Simulation summary

Se on O's site in monoclinic ZrO2 (space group P21/c) (on the 4e site with 3 Zr + 1 O neighbours at a mean 2.21 Å) was studied in DD-RSH-CAM, where its distance from the Se atom to its nearest neighbour, O (charge +6) equals 1.70 Å, its displacement of the Se atom from the lattice site (charge +6) equals 1.81 Å, its distance from the Se atom to its nearest neighbour, O (charge +4) equals 1.75 Å, its displacement of the Se atom from the lattice site (charge +4) equals 1.84 Å, its distance from the Se atom to its nearest neighbour, O (charge +2) equals 1.85 Å and its displacement of the Se atom from the lattice site (charge +2) equals 1.40 Å.
defect complex of an oxygen vacancy and an added hydrogen atom near the a-HfO$_{2}$/a-In$_{2}$O$_{3}$ heterointerface (depth in a-In$_{2}$O$_{3}$ = 1.3 Å, relative to interface 1) was studied in HISS (remark: one site in one model; a nearby site is lower; a lower state of another sort isn't counted; a lower structure may be missing; the passivant doesn't stay bonded at the defect; its depth differs with its charge; not checked against measurements), where its passivation reaction energy (negative if exothermic) exchanging atoms with H2 molecules (Fermi level at mid-gap of amorphous In2O3) equals -2.17 eV.